First-principles data

Crystal; Space group; System; Method; Lattice constant a [Å]; Lattice constant c [Å]; Density [g/cm³]; Mean distance to the nearest neighbour [Å]; Shortest distance from O to its first shell of neighbours [Å]; Longest distance from O to its first shell of neighbours [Å]
MgCdZn8O10; No. 156; +2% uniaxial deformation along [1-100]; PBEsol; 3.308; 26.37; 5.529; 1.985; 1.953; 2.218